Task: estimate the RPBE//r²SCAN+rVV10 result for the reaction Cu* + HCl(g) + NH3(g) → Cu vacancy holding 1 H + CuCl(NH3)(g) at a top Cu atom (originally bonded to 1 O) on Cu2O (111) surface, no adsorbates (in-plane supercell area: 1.24 nm2) (remark: not checked against measurements; its electronic state is in doubt).
Answer: total reaction energy per atom removed -0.91 eV